Within r2SCAN on HSE06 geometries, a missing Al atom next to the H interstitial in θ-Al2O3 (charge 0, spin 1, on the Al site with 4 O at a mean 1.77 Å, about C1 symmetry, nucleus: O with 2 Al at 1.90 Å, with the most spin) is found to have an e²qQ/h for ¹⁷O of -14.9 MHz and a site spin magnetisation (Voronoi-cell integration) of 0.870 electrons.
Within r2SCAN on HSE06 geometries, Ag on Hf's site in monoclinic HfO2 in P21/c (charge +2, spin 1/2, about C1 symmetry, nucleus: O with 1 Ag at 2.07 Å and 3 Hf at 2.17 to 2.36 Å, 2.71 Å from the atom with the most spin) is found to have an e²qQ/h for ¹⁷O of -7.17 MHz and a site spin magnetisation (Voronoi-cell integration) of 0.029 electrons.
An Ag-for-Zn substitution next to a missing O atom in wurtzite ZnO (charge 0, spin 1/2, about Cs symmetry, nucleus: O with 4 Zn at 1.94 to 2.01 Å, 4.06 Å from the atom with the most spin, mean of 2 alike) was studied in r2SCAN on HSE06 geometries (remark: this charge is never the stable one), where its e²qQ/h for ¹⁷O equals -0.76 MHz and its site spin magnetisation (Voronoi-cell integration) equals 0.027 electrons.
Within r2SCAN on HSE06 geometries, a missing O atom in rutile TiO2 in P42/mnm (charge 0, spin 1, about C1 symmetry, nucleus: O with 3 Ti at 1.88 to 1.98 Å, 8.35 Å from the atom with the most spin) (remark: the sign means little, as η is near 1) is found to have an e²qQ/h for ¹⁷O of 1.05 MHz.
A B-for-Si substitution next to the H interstitial in hafnon (HfSiO4) (charge +1, spin 1/2, about C1 symmetry, nucleus: O with 1 Si at 1.63 Å and 2 Hf at 2.09 to 2.33 Å, 2.87 Å from the atom with the most spin) was studied in PBEsol on HSE06 geometries (remark: the sign means little, as η is near 1), where its e²qQ/h for ¹⁷O equals -2.44 MHz.
Within r2SCAN on HSE06 geometries, La on Zr's site next to N on O's site in HfZrO4 in Pc (polar orthorhombic phase, Hf and Zr in alternate (001) planes, charge +1, spin 1/2, on the O site with 2 Hf and 2 Zr at a mean 2.19 Å, about C1 symmetry, nucleus: O with 1 N at 1.35 Å, 1 Zr at 2.25 Å and 2 Hf at 2.33 to 2.45 Å, 1.35 Å from the atom with the most spin) is found to have an e²qQ/h for ¹⁷O of -11.2 MHz and a site spin magnetisation (Voronoi-cell integration) of 0.216 electrons.
A Ca-for-Zr substitution next to a missing O atom in m-ZrO2 (charge -1, spin 1/2, on the O site with 3 Zr at a mean 2.09 Å, about C1 symmetry, nucleus: O with 4 Zr at 2.16 to 2.27 Å, 2.21 Å from the atom with the most spin) was studied in r2SCAN on HSE06 geometries, where its e²qQ/h for ¹⁷O equals -0.56 MHz and its site spin magnetisation (Voronoi-cell integration) equals 0.010 electrons.
A Rh-for-Ga substitution in monoclinic Ga2O3 (charge +1, spin 1/2, on the Ga site with 6 O at a mean 2.00 Å, about Cs symmetry, nucleus: O with 3 Ga at 1.90 to 2.13 Å and 1 Rh at 1.98 Å, 1.98 Å from the atom with the most spin) was studied in DD-PBE0 on HSE06 geometries (remark: the sign means little, as η is near 1), where its e²qQ/h for ¹⁷O equals 3.59 MHz.
Within r2SCAN on HSE06 geometries, a Fe-for-Ge substitution in tetragonal GeO2 (charge +1, spin 3/2, about D2h symmetry, nucleus: O with 1 Fe at 1.88 Å and 2 Ge at 1.91 Å, 1.88 Å from the atom with the most spin, mean of 2 alike) is found to have an e²qQ/h for ¹⁷O of 8.17 MHz and a site spin magnetisation (Voronoi-cell integration) of 0.021 electrons.
Within r2SCAN on HSE06 geometries, a Pb-for-Si substitution in α-quartz SiO2 in P3221 (charge -1, spin 1/2, about C1 symmetry, nucleus: O with 1 Si at 1.59 Å and 1 Pb at 2.18 Å, 2.18 Å from the atom with the most spin) is found to have an e²qQ/h for ¹⁷O of 4.24 MHz and a site spin magnetisation (Voronoi-cell integration) of 0.248 electrons.
Within r2SCAN on HSE06 geometries, a N-for-O substitution next to a P-for-Si substitution in ZrSiO4 in I41/amd (charge +1, spin 1/2, about Cs symmetry, nucleus: O with 1 Si at 1.63 Å and 2 Zr at 2.12 to 2.32 Å, 2.82 Å from the atom with the most spin, mean of 2 alike) (remark: the sign means little, as η is near 1) is found to have an e²qQ/h for ¹⁷O of -2.53 MHz.
Within r2SCAN on HSE06 geometries, a Ni-for-La substitution in hexagonal La2O3 (charge +1, spin 2, about Cs symmetry, nucleus: O with 1 Ni at 1.93 Å and 3 La at 2.35 Å, 1.93 Å from the atom with the most spin) (remark: a lower, rearranged state exists) is found to have an e²qQ/h for ¹⁷O of -4.10 MHz and a site spin magnetisation (Voronoi-cell integration) of 0.182 electrons.